Calculated properties

Li<sub>3</sub>B<sub>7</sub>O<sub>12</sub> (P-1, #2) | DFT (r2SCAN) | dimensionless Fröhlich coupling strength for electrons: 2.51 | binding energy of the electron polaron: 242 meV | electron-polaron mass m<sub>pol</sub>: 1.2 mₑ | hole Fröhlich coupling constant: 7.50 | mean polar LO phonon energy: 93 meV